formula	symmetry	case	functional	remark	result
ZnCdSn2As4	I-4	-	r2SCAN	-	energy of mixing from CdSnAs2 and ZnSnAs2 in the I-42d structure 6.544 meV/atom
Zn5Rh5Sr2	Pmmm	neutral Rh vacancy (next to 3 Rh and 5 Zn), 24-atom simulation cell, with respect to the elemental phases	MACE-MPA-0 (machine-learned potential)	-	formation energy 1.22 eV
InGaAsSb	P-4m2	Pb substituting for Ga, 25% Pb	r2SCAN	-	lattice constant a 4.414 Å; lattice constant c 12.39 Å; mean distance from the doped site to its 4 nearest neighbours 2.867 Å; change in volume per atom 5.022 %
BeHg3Te4	I-42m	-	MACE-MPA-0 (machine-learned potential)	-	shear modulus (Hill average) 15.04 GPa; Young's modulus (Hill average) 39.73 GPa; elastic constant C11 49.03 GPa; elastic constant C12 30.67 GPa; elastic constant C13 31.27 GPa; elastic constant C33 48.28 GPa
Hg2Zn3SeTe4	R3m	(11-20) surface, 6.5 Å film	r2SCAN	-	ionization energy 5.42 eV
AuNa2RbO2(100) slab	Pnnm	11.2 Å thick	PBEsol	-	surface energy 0.57 J/m2
Ag3Te	P63/mmc	-	mBEEF	doubtful: it includes the strain energy of another functional's geometry	formation energy 0.01 eV/atom
PtPbNi2O6	R3	neutral interstitial Li, 40-atom simulation cell, with respect to the elemental phases	PBEsol	-	formation energy -2.00 eV
ordered GaP0.2As0.6Sb0.2	R3m	-	GAM	doubtful: it includes the strain energy of another functional's geometry	formation energy -0.22 eV/atom
wurtzite boron monophosphide	P63mc	Li dopant on a B site, sublattice concentration 1/24	LDA	doubtful: it includes the strain energy of another functional's geometry	substitution energy 3.55 eV
MoV(110) slab	Pm-3m	6.4 Å thick	PET-MAD-S 1.6 (machine-learned potential)	-	surface energy 2.88 J/m2
MgKRbH4	I4mm	-	PET-MAD-S 1.6 (machine-learned potential)	-	volume 16.3 Å³/atom
Ga2Zr2La(100) slab	I4/mmm	8.5 Å thick	MGGAC	-	work function 3.43 eV
KSrBrI2	Cmcm	S substituting for Br, 25% S	r2SCAN	-	calculated widest gap near the Fermi level 3.293 eV; calculated gap between filled and empty levels 0.918 eV
MoTiC2(10-10) slab	R-3m	3.5 Å thick	N12-SX	-	calculated band gap 0.00 eV
PdTa	P4/nmm	Sb dopant on a Ta site, sublattice concentration 1/16	GAM	-	substitution energy -0.35 eV
ordered TaPtAl0.75In0.25	P-43m	-	HSE06	-	mean electron effective mass 0.22 m_e
ordered TaW2.5Mo0.5N4	P1	C dopant on a N site (site 8 of 8), sublattice concentration 1/16	r2SCAN	-	lattice constant a 2.885 Å; lattice constant b 6.421 Å; lattice constant c 9.564 Å; mean distance from the doped site to its 6 nearest neighbours 2.190 Å; change in volume per atom 0.227 %
ordered In0.5Ga0.5S0.5Se0.5	P3m1	2D sheet, number of layers: 1	HISS	-	calculated band gap 2.66 eV
CrK3H6(110) slab	Fm-3m	5.9 Å thick	HSE12s	-	net magnetic moment 0.30 μB/atom
TaPd9Ga2	P4/mmm	neutral Pd-on-Ga antisite, 48-atom cell	HSE06	-	density of states within about 0.4 eV of the Fermi level 0.351 states/eV per atom
CaRu2Ga3	Cmcm	Au substituting for Ru, 1 in 8	HSE06	-	substitution energy 0.00 eV
LiInSe2 (LISe)	I41/amd	-	MACE-MPA-0 (machine-learned potential)	-	formation energy -0.77 eV/atom
AlNb2HfC2	P63/mmc	-	HSE06	-	formation energy -0.80 eV/atom